PET-OMat-S (machine-learned potential) predicts that FePtNi (P3m1) has a formation energy of -0.07 eV/atom.